Si(100)-(2×1), with one Br on each dimer atom, one impact of a neutral 25 eV He atom, incident along the normal, aimed at a point 0.1 Å from the highest Si atom, on a line that passes 0.77 Å from Br 2.1 Å above the top and 0.10 Å from Si at the top, slab at 0 K / r²SCAN molecular dynamics (remark: the slab is thin for this impact; one trajectory, not a mean) / final KE of the retained atoms (t = 166 fs) 2.65 eV / increase in potential energy at the end of the 166 fs run 4.54 eV / energy transferred to the surrounding solid, modelled by damping, over the full 166 fs trajectory 0.73 eV